Computed values

PBE run on FeSi-type RuSi (space group P213), at 1.5 GPa finished: volume = 13.2 Å³ per atom
PET-OMat-S+D3(BJ) (machine-learned potential) run on Y₂ScAlN₄ (space group R3m) finished: volume = 12.0 Å³ per atom
r²SCAN run on ruthenium metal (space group Fm-3m) finished: D(E) averaged from about 0.2 eV below to about 0.2 eV above EF = 1.032 states/eV per atom, ⟨vF⟩ = 7.161 10⁵ m/s, arithmetic mean of the Voigt and Reuss shear moduli = 193.0 GPa, Young's modulus (Voigt–Reuss–Hill average) = 485.6 GPa, second-order elastic constant C11 = 502.6 GPa, second-order elastic constant C12 = 250.1 GPa; vs experimental value: Ru (hcp, P63/mmc): shear modulus 173 GPa, Young's modulus 432 GPa
MACE-MPA-0+D3(BJ) (machine-learned potential) run on ZnInAlO₄ (space group Imma) finished: volume = 11.3 Å³ per atom
PBE run on MnFeCo2 (space group I-4m2) (remark: not the ground state) finished: calculated band gap = 0.00 eV
PBE+D3(BJ) run on BiPN₂F₂, nanosheet finished: calculated band gap = 2.67 eV
WC run on wurtzite gallium(III) arsenide (space group P6₃mc) finished: Debye temperature (elastic) = 325.7 K; vs experimental value: GaAs (F-43m): Debye temperature 344 K (0 K)
r²SCAN run on ZrTiN₂ (space group Cmmm), (010) biaxial strain, ε = +0.5% finished: D(E) averaged from about 0.4 eV below to about 0.4 eV above EF = 0.388 states/eV per atom, strain energy Es = 0.772 meV atom⁻¹, mean biaxial stress (tension positive) = 2.587 GPa